Computed values

We ran PBE on trigonal Cd₄Mn₂S₃Se₃ [P3m1] (lattice fixed to that of Cd₄Zn₂S₃Se₃) and found that its magnetic moment is 0.83 μB per atom.
We ran AM05 on trigonal MnCoAsCl [P3m1] (pressure: 4 GPa) and found that its magnetic moment is 0.63 μB per atom.
We ran PBE on Mn2FeCo [P4mm] (+1.5% biaxial strain in the (110) plane) and found that its magnetic moment is 1.70 μB per atom.
We ran PBEsol on tetragonal Ca₂ZrRuO₆ [I4/m] (pressure: 1.5 GPa) and found that its magnetic moment is 0.20 μB per atom.
When CdMnTe2 [R3m] (-0.75% uniaxial strain along [11-20]) is calculated with PBE (remark: not the ground state), the magnetic moment is 1.25 μB per atom.
When cubic MgTi₂O₄ [Fd-3m] (+2% biaxial (001) strain at constant perpendicular cell length) is calculated with r2SCAN, the magnetic moment is 0.28 μB per atom.
We ran HSE06 on Na2MnN2 [P-3m1] and found that its magnetic moment is 0.48 μB per atom.
We ran r2SCAN on rhombohedral BaCoV₃O₈ [R-3m] and found that its magnetic moment is 0.46 μB per atom.
We ran PBE+U on cubic Gd₂RuMnO₆ [Fm-3m] (lattice fixed to that of La₂RuMnO₆) and found that its magnetic moment is 1.91 μB per atom.
We ran r2SCAN on orthorhombic MoFe₂B₄ [Immm] (uniaxially strained by -1% along [010]) and found that its magnetic moment is 0.29 μB per atom.
When orthorhombic NbFeGa [Pnma] is calculated with PBE, the magnetic moment is 0.62 μB per atom.
When ErS [Fm-3m] is calculated with WC (remark: not the ground state), the magnetic moment is 1.11 μB per atom.